First-principles data

the reaction RhCl(PF3)2* → Rh(PF3)2* + Cl* on Rh(211) precovered with 4.5 Si per nm², 1.78 nm² cell; harmonic transition-state theory on r²SCAN+rVV10//rev-vdW-DF2 (remark: the same calculation in rev-vdW-DF2 missed its lab check on clean surfaces' barriers; a bond is so stretched that an adsorbate may be little more than its pieces; it may split as it lands; the barrier may be far too high, as the path may not begin at the reactant's lowest pose; the barrier may be far too high, as the top wasn't joined to the reactant; no saddle, as the path falls straight to the products; the slab's lower magnetic state isn't used; may be too fast, as any rise to the separated fragments isn't counted); lg(k_fwd/s⁻¹) at 200 °C 9.6; lg(k_fwd/s⁻¹) at 300 °C 10.1; lg(k_fwd/s⁻¹) at 400 °C 10.5